Calculated properties

At the DFT (r2SCAN) level, Nb2CAs MAX phase (P63/mmc) shows a charge-current spin polarization Pj (majority spin positive) of 0.0 %, a lowest intraband plasma frequency over all polarization directions of 4.81 eV, a maximum plasma frequency over all directions of 5.80 eV, a resistivity × mean free path (ρλ) of 12.7 10⁻¹⁶ Ω m², a ρλ along the best axis of 10.7 10⁻¹⁶ Ω m² and a highest ρλ among the transport axes of 14.1 10⁻¹⁶ Ω m².

At the r²SCAN, from the Fermi surface level, hP16-tungsten triboride shows an average Drude plasma frequency of 2.89 eV.

According to derived from HSE06 and from r²SCAN's bands with HSE06's correction to the gap (with spin-orbit coupling), strontium hydride (SrH2) (Fm-3m, #225) (temperature: 300, carriers: holes, doping: 19) has a theoretical band-gap energy (incl. SOC) of 1.79 eV.

At the DFT (r2SCAN) level, SnAgCs2Cl5 (Ima2, #46) shows a total magnetic moment per atom of 0.00 μB per atom.